Crystal & System & Method & Remark & Nearest-neighbour H_ads–Ir_surf distance [Å] \\
\hline
H adatom on Ir(211) precovered with 7.3 CO per nm² & surface cell area 1.09 nm² & rev-vdW-DF2 & the layer rearranges into a lower form than its reference & 1.77 \\